Calculated properties

Within SevenNet-0 (machine-learned potential), NaLiSO in No. 156 (remark: without LO-TO splitting) is found to have a highest-frequency Γ mode without LO–TO splitting of 881 cm-1. Pb4As2S5Te2 in No. 166 was studied in rev-vdW-DF2, where its ΔHf equals -0.43 eV atom⁻¹.